First-principles data

Calculations on Pt on Al's site in wurtzite AlN (P63mc) (net spin 2 μB at charge -1 and 1 μB at charge -2) with DD-r²SCAN yield a mass-weighted lattice relaxation ΔQ between the -1 and -2 charge states of 5.18 amu^½ Å and a largest atomic displacement between the -1 and -2 charge states of 0.35 Å.